Simulation summary

- monoclinic In2GaScAl2N6 [Cm, #8]: r²SCAN (remark: doubtful: it includes the strain energy of another functional's geometry) E_mix (ref. In2GaAl3N6 and In2GaSc3N6, both P31m) -13.06 meV/atom